First-principles data

low-pressure magnesium boron nitride, -1% biaxial strain in the (0001) plane / revM06 / theoretical Eg^dir 4.426 eV
CaY2F8 (C2/m, no. 12) / SevenNet-0 (machine-learned potential) / volume 16.2 Å3/atom
YAg (Cmcm, no. 63) / optB88-vdW / lowest optical phonon frequency at Γ (imaginary shown as negative) 85.43 cm^-1
HfPtS2Se2 (Cm, no. 8) / rev-vdW-DF2 (remark: without LO-TO splitting) / top zone-centre optical mode 357 cm^-1